DFT results

ordered TiSi0.75Ge0.25 [P2/m], uniaxial ε_[100] = +1.5%, ε_⊥ = 0 by DFT-PBE → calculated E_gap 0.00 eV